{"compound": "a-Al₂O₃ (7.2 OH/nm²)", "system": "reaction benzaldehyde → benzaldehyde* (bound by its C and its O), supercell area of 1.11 nm²", "method": "rev-vdW-DF2//r2SCAN+rVV10", "remark": "not checked against measurements; one patch of a glass that a learned potential made; the product is barely a minimum; the slab has a lower form", "reaction energy before product desorption, relative to the separated reactants [eV]": -0.11}
{"compound": "amorphous Si3N4 with 4.3 NH2 and 4.3 NH per nm²", "system": "reaction Co(CO)3(NO) → Co(CO)2(NO)* + CO, 1.16 nm² cell", "method": "r2SCAN+rVV10", "remark": "its edge-sharing tetrahedra may be unusually reactive; one patch of a glass that a learned potential made; the slab has a lower form", "interatomic distance across the newly formed Co–N bond in the relaxed product [Å]": 2.08}
{"compound": "the gas-phase ion-pair formation e⁻ + Zr(MeCp)Me(OMe) → Zr(MeCp)(OMe)⁺ + CH3⁻ + e⁻", "method": "ωB97M-V//ωB97X-D3(BJ)", "remark": "not checked against measurements", "thermodynamic threshold (T = 0 K) [eV]": 8.51}
{"compound": "otherwise H-covered Si(110)", "system": "reaction GeH3Cl(g) → GeH3* + Cl* (dissociative adsorption) at two bonded surface atoms (bare Si and bare Si), 1.25 nm² cell", "method": "HSE06-D3(BJ)//r2SCAN+rVV10 with a ωB97M-V cluster correction", "remark": "not checked against measurements", "binding energy before reaction (negative if bound) [eV]": -0.64, "reaction energy ΔE, separated reactants → product [eV]": -2.88}
{"compound": "monoclinic ZrO₂, space group P21/c, with Gd on 12.5% and Ta on 12.5% of cation sites", "system": "zero pressure, one Zr₂₄Gd₄Ta₄O₆₄ SQS", "method": "LDA", "mean strain-clamped static permittivity, electronic plus ionic": 20.3, "smallest principal component of the clamped static dielectric tensor": 16.2, "middle eigenvalue of the static dielectric tensor at fixed strain": 21.3, "largest principal static relative permittivity ε^S": 23.5}
{"compound": "gas-phase reaction e + RhI(CO)₃ → Rh(CO)₃ + I⁺ + 2e", "method": "r2SCAN-D4//ωB97X-D3(BJ)", "remark": "not checked against measurements; includes a large, rough spin-orbit shift", "thermodynamic threshold (T = 0 K) [eV]": 13.08}
{"compound": "the aqueous equilibrium [Fe(H2O)6]³⁺ + C3H4N2 ⇌ [Fe(C3H4N2)(H2O)5]³⁺ + H2O", "system": "ligand, in any protonation state: imidazole", "method": "r2SCAN-D4/SMD//B3LYP-D4 with no outer waters", "remark": "the same calculation in ωB97M-V/SMD missed its lab check; the method's mean absolute error on like measurements is 8.8 log units", "log K for binding at 25 °C": 5.9}
{"compound": "single P adatom on uncoated TiN(100)", "method": "r2SCAN+rVV10", "remark": "the program warned about an electronic state", "adatom–N bond length (shortest) at the most stable site [Å]": 1.75, "vertical adatom height in the most favourable adsorption site, referenced to the clean surface's outermost atom [Å]": 1.56, "net Bader charge at the lowest-energy adsorption site [e]": -0.13, "magnitude of the adatom's Hirshfeld magnetic moment (spin only) at the lowest-energy site [μB]": 0.00}
{"compound": "hydrogenated amorphous silicon, with 10% H (modelled as H12Si108)", "system": "one NH3 molecule, at one cell's lowest site, centred 2.58 Å from the nearest atom of the undisturbed glass, closest contact H to H 1.88 Å, at rest", "method": "r2SCAN+rVV10", "remark": "a learned potential made the glass; bonds of the glass change", "guest harm. vib. freq. (7th highest, glass fixed) [cm^-1]": 760, "guest harm. vib. freq. (8th highest, glass fixed) [cm^-1]": 740, "guest harm. vib. freq. (9th highest, glass fixed) [cm^-1]": 420, "guest harm. vib. freq. (10th highest, glass fixed) [cm^-1]": 180, "guest harm. vib. freq. (11th highest, glass fixed) [cm^-1]": 150, "guest harm. vib. freq. (12th highest, glass fixed) [cm^-1]": 130}
{"compound": "amorphous 2:2:1 indium-gallium-zinc oxide", "system": "Zn atom (bonded to 4 O; 3.38 Å from the defect) at interstitial H (charge +1; as a hydroxyl; nearest metals Zn at 2.3 Å, Zn at 2.5 Å, In at 2.7 Å, Ga at 2.9 Å and Ga at 3.0 Å)", "method": "LAK on r2SCAN geometries", "remark": "such values missed their lab check; a learned potential made the glass; includes a lasting rearrangement of the glass", "⁶⁷Zn quadrupolar coupling constant C_Q [MHz]": 18.0}
{"compound": "F-covered Nb(110) (7.3 F atoms per nm² on the terrace)", "system": "etch step *NbO + *F → NbOF(g) (the Nb is an adatom, and takes F from the terrace), cell area 1.23 nm²", "method": "RPBE//r2SCAN+rVV10", "remark": "not checked against measurements; its electronic state is in doubt", "E_rxn to the adsorbed product state [eV]": -0.12, "ΔE_rxn with the product adsorbed in its lowest-energy form found [eV]": -0.42}
{"compound": "4H-SiC", "system": "oxygen in an interstitial position complexed with a fluorine-for-carbon substitution (Oᵢ–F_C), charge-state-specific ground-state geometry", "method": "DD-r2SCAN", "remark": "not checked against measurements", "algebraically smallest eigenvalue of P_ij, the elastic dipole tensor, in the 0 charge state (positive if the crystal expands) [eV]": 9.6, "intermediate eigenvalue of the elastic dipole tensor in charge state 0 (positive for lattice expansion) [eV]": 13.0, "maximum eigenvalue of the elastic dipole tensor P_ij for q = 0 (positive = expansive) [eV]": 24.2}
{"compound": "pair of neutral Al and Tl atoms in vacuum", "system": "lowest-energy state found, separate α and β spatial orbitals", "method": "scalar-relativistic r2SCAN", "number of excess majority-spin electrons at a distance of 0.25 Å": 0.00, "number of excess majority-spin electrons at a distance of 0.3 Å": 0.00, "number of excess majority-spin electrons at a distance of 0.35 Å": 0.00, "number of excess majority-spin electrons at a distance of 0.4 Å": 0.00, "number of excess majority-spin electrons at a distance of 0.45 Å": 0.00, "number of excess majority-spin electrons at a distance of 0.5 Å": 0.00}
{"compound": "Mo on W(110)-supported pseudomorphic bilayer Nb (one adatom)", "method": "transition-state theory on r2SCAN+rVV10", "remark": "not checked against measurements; the added element's arrangement is assumed", "rate constant k_hop(25 °C) per path, easiest direction [s⁻¹]": 1.7e+08, "rate constant k_hop(100 °C) per path, easiest direction [s⁻¹]": 1.1e+09, "rate constant k_hop(250 °C) per path, easiest direction [s⁻¹]": 8.8e+09, "rate constant k_hop(400 °C) per path, easiest direction [s⁻¹]": 2.8e+10}
{"compound": "Mo(110) with one threefold-site O atom per two top-layer Mo atoms (2×1 periodicity)", "system": "N atom (in C9H17HfN2; bonded to 2 C and Hf) of reacted HfCp(NMe2)3 (split into C9H17HfN2 (on Mo and O) and C2H6N (on Mo)), adsorbed at a surface density of 0.89 × 10¹⁴ per cm²", "method": "r2SCAN ΔSCF on r2SCAN+rVV10 geometries", "remark": "not checked against measurements; other products may be lower", "initial-state part of the N 1s shift (relative to N bonded to 2 C and Hf in gaseous HfCp(NMe2)3, after adding the adsorbate-free surface's work function) [eV]": 1.62}
{"compound": "the gas-phase ligand exchange Mo(CH2CHCH2)Cp(CO)2 + AlCl3 → Mo(CH2CHCH2)Cl(CO)2 + AlCpCl2", "method": "transition-state theory with Eckart tunneling on PBE0-D3(BJ)//ωB97X-D3(BJ)", "remark": "not checked against measurements; in ωB97M-V at 300 °C it's limited by the products' separation, so only an upper bound", "log₁₀ of the second-order rate constant (cm³ molecule⁻¹ s⁻¹) in the infinite-pressure limit at 100 °C": -29.2, "log₁₀ of the second-order rate constant (cm³ molecule⁻¹ s⁻¹) in the infinite-pressure limit at 200 °C": -24.6, "log₁₀ of the second-order rate constant (cm³ molecule⁻¹ s⁻¹) in the infinite-pressure limit at 300 °C": -21.6, "log₁₀ of the second-order rate constant (cm³ molecule⁻¹ s⁻¹) in the infinite-pressure limit at 400 °C": -19.5}